{"formula": "Si4GeC3", "sg": "P-43m", "case": "uniaxial ε_[111] = +2%, ε⊥ = 0", "xc": "DFT (PBE)", "remark": "doubtful", "average DOS within approximately ±0.2 eV of the Fermi level [states/eV per atom]": 0.104}